Simulation summary

## H6AlO4I (C2/c), S substituting for I, 1 in 4
r2SCAN+D3(BJ)-ATM results
remark: doubtful: it includes the strain energy of another functional's geometry
substitution energy E_sub: 2.53 eV

## Cu6GaO8 (I4/mmm), Ni substituting for Cu, 1 in 12
hybrid DFT (HSE06) results
substitution energy E_sub: -1.67 eV

## Sc3VRu4 (P4/mmm), Zr substituting for Sc (Zr_Sc) (14-fold site), 1 out of 12
mBEEF results
remark: doubtful: it includes the strain energy of another functional's geometry
substitution energy E_sub: -0.42 eV

## Hg6SSe5 (P1), I substituting for Se (site 5 of 5), 1 in 10
DFT (PBEsol) results
substitution energy E_sub: -0.04 eV

## PbSnSSe (P2/m), Bi substituting for Pb (Bi_Pb) (next to 4 S and 2 Se), 1 out of 8
vdW-DF3-opt2 results
remark: doubtful: it includes the strain energy of another functional's geometry
substitution energy E_sub: 0.82 eV

## Bi2TiO5 (Cmc21), P substituting for O (1-fold site), 1 in 20
GAM results
remark: doubtful: it includes the strain energy of another functional's geometry
substitution energy E_sub: 5.41 eV

## ScNiGa4 (P21/m), In substituting for Ga (In_Ga) (2-fold site), 1 out of 16
hybrid DFT (HSE06) results
substitution energy E_sub: 0.58 eV

## SnSi5C6 (R3), P substituting for C (P_C) (site 2 of 4), 1 out of 24
DFT (PBEsol) results
substitution energy E_sub: 2.02 eV

## Ta5Ti3C8 (C222), Nb substituting for Ti (site 2 of 2), 1 in 6
SCAN+rVV10 results
remark: doubtful: it includes the strain energy of another functional's geometry
substitution energy E_sub: 1.06 eV

## MgAuCuO4 (Imma), Li substituting for Mg, 1 in 4
PET-MAD-S 1.6+D3(BJ) (machine-learned potential) results
remark: doubtful: it relaxed to a cell whose proportions differ from the given one's by over 8%
substitution energy E_sub: 2.64 eV

## aluminum antimonide (Pa-3), Hg substituting for Al (Hg_Al), 1 out of 16
LAK results
remark: doubtful: it includes the strain energy of another functional's geometry
substitution energy E_sub: 1.14 eV

## CrFeRh4Ga2 (P4/mmm), Pd substituting for Rh (Pd_Rh), 1 out of 16
r2SCAN+rVV10 results
remark: doubtful: it includes the strain energy of another functional's geometry
substitution energy E_sub: 0.51 eV

## TaPt2Ni (Pmmn), Nb substituting for Ta (Nb_Ta), 1 out of 8
DFT (r2SCAN) results
substitution energy E_sub: 0.18 eV

## SrPt4Ge12 (Im-3), Al substituting for Ge (Al_Ge), 1 out of 24
N12 results
remark: doubtful: it includes the strain energy of another functional's geometry
substitution energy E_sub: 0.19 eV

## KBa3Nb4O12 (P4/mmm), C substituting for O (site 3 of 3), 1 in 24
SevenNet-0 (machine-learned potential) results
substitution energy E_sub: 5.15 eV

## L12 Fe3Ga, Li substituting for Fe (Li_Fe), 1 out of 24
hybrid DFT (HSE06) results
remark: doubtful: it includes the strain energy of another functional's geometry
substitution energy E_sub: 0.29 eV

## CaV2O5 (P21/m), Cl substituting for O (Cl_O) (next to 3 V), 1 out of 20
MS-B86bl results
remark: doubtful: it includes the strain energy of another functional's geometry
substitution energy E_sub: 4.14 eV

## MgZr2As2 (P4/mbm), Sc substituting for Zr (Sc_Zr), 1 out of 12
DFT (PBEsol) results
substitution energy E_sub: -0.39 eV

## Zr4PtGa3 (Pmm2), Au substituting for Pt (Au_Pt), 1 out of 4
hybrid DFT (HSE06) results
substitution energy E_sub: 1.32 eV

## Li2NiCuO4 (P2/m), Pt substituting for Ni, 1 in 4
DFT (r2SCAN) results
substitution energy E_sub: 1.07 eV

## mullite-type Bi2Al4O9, Zn substituting for Bi (Zn_Bi), 1 out of 4
DFT (r2SCAN) results
substitution energy E_sub: 1.97 eV

## hexagonal close-packed aluminum, Sn on a lattice site (Sn_Al), 1 out of 48
MACE-MPA-0 (machine-learned potential) results
substitution energy E_sub: 0.73 eV

## Zn3SeTe2 (Pmm2), As substituting for Te (As_Te) (site 2 of 3), 1 out of 8
hybrid DFT (HSE06) results
remark: doubtful: it includes the strain energy of another functional's geometry
substitution energy E_sub: 1.68 eV

## Ti2MoSi2 (P4/mbm), W substituting for Mo, 1 in 6
MACE-MPA-0 (machine-learned potential) results
substitution energy E_sub: 0.22 eV